DD-r2SCAN + one-dimensional multiphonon theory with HSE06 coupling run on c-silicon, Al_Si–Al_Si, net spin moment: 1 μB for charge -1, 0 μB for charge -2 (remark: the pair isn't bound at some charges; other routes probably dominate; such values missed their lab check badly, and real capture can be far faster) finished: direct multiphonon capture cross-section at 300 K (electron capture at charge -1) = 5e-21 cm²
r2SCAN on r2SCAN+rVV10 geometries run on a free-standing (10-10) film of 6 cation layers cut from wurtzite (P63mc) ZnO, 2×1 cell, bare, doped with 1 In for Zn and 1 N for O per 34 Å² cell, dopants in the outermost cation layer (remark: the same calculation in r2SCAN+rVV10 missed its lab check) finished: segregation energy from the film's middle (negative if favorable) = -0.529 eV per In
optB88-vdW//rev-vdW-DF2 run on CH3O(ads) on F-precovered Mo(321) with an F areal density of 10.8 × 10^14 cm⁻², cell cross-section 1.11 nm^2 (remark: the same calculation in rev-vdW-DF2 missed its lab check on clean surfaces) finished: formation energy (against CH4(g), H2O(g) and H2(g)) = -0.17 eV, change in adsorption energy from the clean surface (positive if weaker) = 0.75 eV
r2SCAN+rVV10 run on adsorbate-free Ru(0001), band of the antisymmetric deformation of CH3 bonded to Si (mixed with the antisymmetric deformation of CH3 bonded to Ru and Si; 2 modes per cell) at the reacting site after the step SiHMe3 → SiMe3* + H*, supercell cross-section 1.0 nm² (remark: such values missed their lab check in r2SCAN+rVV10; the product may have lower forms) finished: harmonic wavenumber of the band's lowest mode = 1435 cm-1, harmonic wavenumber of the band's highest mode = 1442 cm-1
r²SCAN run on nickel monosilicide (NiSi) (space group Pnma), O at a vacancy trap on the Ni sublattice, O adjacent to 3 Si, relative to the defect-free crystal and gas-phase O2, pure Ni as reservoir for the removed Ni (remark: not checked against measurements) finished: solution energy (without zero-point energy) = -0.08 eV, solution energy (with zero-point energy) = -0.04 eV
r2SCAN ΔSCF on r2SCAN+rVV10 geometries run on pristine CoSi2(111) terminated by a complete Si–Co–Si triple layer, surface Co atom (bonded to 7 Si, and to W of the adsorbate; 0.4 Å below the adsorbate-free surface's top heavy atom) beside intact adsorbed WCl5, adsorbed at an areal density of 0.91/nm² (remark: its lab check passed, but had no case like this; may be in another magnetic state; its calibration, in a metal, may not carry over; at best metastable, as a reacted form is lower) finished: core-level Co 2p3/2 binding energy (from the Fermi level, calibrated to one measured line) = 778.49 eV
r2SCAN+rVV10 run on bare InP(110), surface P atom (bonded to 3 In, and to O of the adsorbate; 0.1 Å below the adsorbate-free surface's top heavy atom) beside adsorbed atomic O, coverage 0.68 per nm² finished: shortest bond length P-In = 2.56 Å, longest bond length P-In = 2.61 Å, bond length P-O (to the adsorbate) = 1.51 Å
ωB97M-V//r2SCAN+rVV10 run on β-Si3N4(0001) surface terminated with 6.0 F and 6.0 NH per nm², ligand transfer F* + AlCl(CH3)2 → Cl* + AlF(CH3)2, which hands Cl to a top Si atom (originally bonded to 3 N and 1 F), 1.50 nm^2 surface supercell (remark: r2SCAN+rVV10 missed its lab check on barriers; a higher saddle may lie on the way) finished: activation barrier (from the adsorbed state) = 1.57 eV, transition-state energy (relative to the separated reactants) = 0.65 eV, overall barrier (largest rise from any state to a later one, desorption included) = 1.57 eV
PBE0-D3(BJ) on r2SCAN+rVV10 geometries run on a-SiO2 with OH:Si = 1:6 (Si36O75H6 cell), reaction Si-OH + HBr → Si-Br + H2O of one molecule with one Si-OH bond, r(Si–O) = 1.61 Å, θ(Si–O–H) = 125°, one bond selected for low E_TS, attacked Si CN = 4 (O), leaving O CN = 1 (H) + 1 (Si) (remark: not checked against measurements; the glass is a bond-switching model) finished: energy of the molecule beside the bond before it reacts (relative to the free gas and the empty glass) = -0.17 eV
HSE run on diamond-cubic germanium, In_Ge–In_Ge, net spin moment: 1 μB for charge -1, 0 μB for charge -2 (remark: the pair isn't bound at some charges; such values missed their lab check) finished: emission width at 0 K (hole capture at charge -2) = 0.11 eV
DD-r2SCAN + one-dimensional multiphonon theory with HSE06 coupling run on beta-gallium(III) oxide, V_O–Be_Ga, CN(Ga site) = 4 O at 1.84 Å on average, CN(O site) = 3 Ga at 1.91 Å on average, total moment 1 μ_B in the 0 charge state and 0 μ_B in the -1 charge state, using the metastable structure of the -1 charge state (remark: one charge is never the lowest (negative U); from an extrapolated curve; such values missed their lab check badly, and real capture can be far faster) finished: direct multiphonon capture cross-section at 300 K (electron capture at charge 0) = 1.1e-13 cm²
r2SCAN+rVV10 run on adsorbate-free Ir(111), band of the antisymmetric Pt-C stretch of CH3 bonded to Pt (2 modes per cell) at the reacting site after the step Pt(MeCp)Me3 → C9H15Pt* + H* (Pt(MeCp)Me3 dissociates at a C-H bond of the ring's methyl), supercell cross-section 1.0 nm² (remark: not checked against measurements; the product may have lower forms) finished: infrared intensity (per cell, field normal to the surface) = 3.0 km/mol